compound & system & method & distance between the Cu-Cu neighbours that the load stretches most (at the highest stress) [Å] & radius of the largest void, to the nearest nucleus (at the highest stress) [Å] & largest lateral slip between neighbouring atoms (at the highest stress) [Å] \\
\hline
Pb solute occupying a host-atom site in the Σ5 (310)/[001] symmetric tilt GB of fcc Cu & lead at an areal density of one atom per 0.20 nm² of interface, tensile loading normal to the interface at 0 K, transverse lattice held constant, 40-site bicrystal with a minimum width of 3.6 Å and interfaces 12 Å apart, strain based on the impurity-free bicrystal's length & r2SCAN & 3.38 & 2.1 & 0.3 \\